DFT results

Within r2SCAN, scandium tin antimonide (Sc6Sn2Sb) in P-62m is found to have a site-resolved magnetic moment (Sn) of -0.05 Bohr magnetons and a site-resolved magnetic moment (Sb) of -0.04 Bohr magnetons.
VFePt3 in C2/c was studied in r2SCAN, where its site-resolved magnetic moment (V) equals -1.35 Bohr magnetons and its site-resolved magnetic moment (Fe) equals 3.30 Bohr magnetons.